In2H2Cl3F (Fmmm) by PET-MAD-S 1.6 (machine-learned potential) (remark: doubtful: the cell and its end members may not have kept one structure) => ΔE_mix vs. P4/mmm InHF2 and P4/mmm InHCl2 22.33 meV atom⁻¹
In2H2ClF3 (Fmmm) by PBE (remark: doubtful: the cell and its end members may not have kept one structure) => ΔE_mix vs. P4/mmm InHF2 and P4/mmm InHCl2 28.80 meV atom⁻¹